We ran HSE06 on CrInO4 in Cmcm and found that its max. abs. magnetic moment per Cr atom (within atomic spheres) is 0.79 μ_B.
We ran r2SCAN + spin-orbit coupling on Mo3Se2Te4 in P3m1 and found that its valence-band spin-splitting energy is 14 meV and its spin-orbit-induced spin splitting in the conduction band is 16 meV.
We ran r2SCAN on Mo5Nb6Ta in Cmmm and found that its optical reflectivity R at 450 nm is 58 %, its optical reflectivity R at 550 nm is 56 %, its optical reflectivity R at 633 nm is 58 % and its optical reflectivity R at 650 nm is 59 %.
When AuBa2GaN in P21/m is calculated with r2SCAN+rVV10, the real part of the dielectric function at 633 nm is 3.0 and the absorptive part ε2 of the complex permittivity for 633 nm light is 5.4.
When Co2La6Ru in C2/m is calculated with r2SCAN, the mean atoms-in-molecules (AIM) charge on La is 0.81 e, the mean atoms-in-molecules (AIM) charge on Co is -1.56 e and the mean atoms-in-molecules (AIM) charge on Ru is -1.75 e.
We ran r2SCAN on AuMgPtZr in F-43m and found that its L* value is 72, its colour parameter a* is 3, its CIELAB yellow-blue coordinate b* is 5 and its C* is 6.
We ran r2SCAN on Ca3MoN6Pu2 in C2/m and found that its calculated bandgap energy is 0.0 eV.
We ran r2SCAN+rVV10 on Ba3Bi4Li4 in Immm and found that its elastic constant C44 is 17.6 GPa, its elastic constant C55 is 26.0 GPa and its elastic constant C66 is 32.9 GPa.